Calculated properties

| Formula | Space group | Case | Theory | Lattice strain Δd/d_0 of the (001) planes [%] |
|---|---|---|---|---|
| ordered Na₂S₀.₅Se₀.₅ | P4/mmm, #123 | -1% (001) biaxial strain | PBEsol | 0.637 |